Computed values

At the rev-vdW-DF2//r2SCAN+rVV10 level, the reaction Mo(C6H6)2 → Mo(C6H6)* + C6H6 on w-CoO(0001) with a bridging OH density of 5.7 × 10¹⁴ cm⁻² (Co native oxide model) (1.40 nm² cell) (remark: r2SCAN+rVV10 missed its lab check on barriers; a lower path may exist; this method nearly closes the oxide's gap) shows an activation barrier (from the adsorbed state) of 0.85 eV.

At the rev-vdW-DF2//r2SCAN+rVV10 level, the reaction [C6H5O]* + MoCl5 → Cl* + [C6H5O]MoCl4 at a full inhibitor layer of phenol (bound by phenol → C6H5O* + ½ H2; 5.6 per nm²), less one molecule per cell, on pristine (100) surface of TiN (1.78 nm² cell) (remark: not checked against measurements; from a constrained structure, not a true saddle; the top may be a constrained point on the way into the layer) shows a transition-state energy (relative to the separated reactants) of 0.58 eV.

According to rev-vdW-DF2//r2SCAN+rVV10, the reaction HfCp2Me2 → Hf(C5H5)Me2* + C5H5* (HfCp2Me2 = bis(cyclopentadienyl)dimethylhafnium) at a full inhibitor layer of 3-hexyne (bound by hexyne → C6H9* + ½ H2; 3.2 per nm²) on bare Ru(0001) (1.57 nm² cell) (remark: not checked against measurements; from a constrained structure, not a true saddle) has a transition-state energy (relative to the separated reactants) of 3.64 eV and an activation barrier (from the adsorbed state) of 4.22 eV.

At the ωB97M-V//r2SCAN+rVV10 level, the reaction HfCl4 → HfCl3* + Cl* at a full inhibitor layer of (dimethylamino)trimethylsilane (bound by SiMe3(NMe2) + H* → SiC3H9* + C2H7N; 2.8 per nm²), less one molecule per cell, on wurtzite-phase ZnO(0001) hydroxylated to a coverage of 5.6 bridge-bonded OH per nm² (1.44 nm² cell) (remark: not checked against measurements; the polar slab has an unscreened field) shows a transition-state energy (relative to the separated reactants) of -3.22 eV, an activation barrier (from the adsorbed state) of 0.54 eV and a reaction energy (from the separated reactants to the adsorbed products) of -3.31 eV.

According to transition-state theory on HSE06-D3(BJ)//r2SCAN+rVV10, the reaction [C6H6N]* + MoO2Cl2 → Cl* + [C6H6N]MoO2Cl at a full inhibitor layer of aniline (bound by aniline + NH2* → C6H6N* + NH3; 3.8 per nm²) on amino-functionalized HfO₂(001) (monoclinic phase, μ-NH₂ coverage 3.8/nm², μ-OH coverage 3.8/nm²) (1.06 nm² cell, gas at 10 Pa) (remark: not checked against measurements; an unconfirmed saddle; the slab has a lower form; with estimated vibrations) has a Arrhenius activation energy of the reaction from the adsorbed state (400 °C) of 1.22 eV, a log10 of the rate constant of the reaction from the adsorbed state in s⁻¹ (400 °C) of 2.7, a log10 of the reverse rate constant in s⁻¹ (400 °C) of 5.8 and a log10 of the reaction probability per collision (400 °C) of -9.4.

According to rev-vdW-DF2//r2SCAN+rVV10, the reaction Ru(tmm)(CO)3 → RuC6H6O2* + CO* (Ru(tmm)(CO)3 = tricarbonyl(trimethylenemethane)ruthenium) at a full inhibitor layer of butanethiol (bound by BuSH → C4H9S* + ½ H2; 5.0 per nm²), less one molecule per cell, on O-precovered Mo(110) (θ = 0.5 ML, threefold hollows, 2×1 structure) (1.82 nm² cell) (remark: not checked against measurements; the reference layer relaxed to a lower form) has a reaction energy (from the separated reactants to the adsorbed products) of 0.80 eV.

At the r2SCAN+rVV10 level, the reaction Hf(OtBu)4 → Hf(OtBu)3* + OtBu* (Hf(OtBu)4 = tetrakis(tert-butoxo)hafnium) on non-crystalline Al₂O₃ with an areal fluorine density of 7.2 atoms nm⁻² (2.22 nm² cell) (remark: an unconfirmed saddle; one patch of a glass that a learned potential made; the slab has a lower form) shows a Hf-O distance at the transition state (a bond that the reaction forms) of 2.13 Å, a O-Al distance at the transition state (a bond that the reaction forms) of 1.75 Å, a Hf-O distance at the transition state (a bond that the reaction breaks) of 2.63 Å and a lower bound on the transition state's imaginary frequency of 39 cm-1.

At the optB88-vdW//r2SCAN+rVV10 level, the reaction Ru(tmm)(CO)3 → Ru(tmm)(CO)2* + CO* (Ru(tmm)(CO)3 = tricarbonyl(trimethylenemethane)ruthenium) at a full inhibitor layer of butanethiol (bound by BuSH → C4H9S* + ½ H2; 5.9 per nm²), less one molecule per cell, on clean Cu(100) surface (1.01 nm² cell) (remark: not checked against measurements; a product has no bond to the surface, and might desorb; the reference layer relaxed to a lower form) shows a reaction energy (from the separated reactants to the adsorbed products) of 1.12 eV.